First-principles data

The 237Np Mössbauer spectrum of HgIn₂NpI₆ (mercury indium neptunium iodide) (R3, rhombohedral) was studied in DFT-r2SCAN, where its chemical isomer shift of neptunium with respect to NpAl₂ equals 4 mm/s.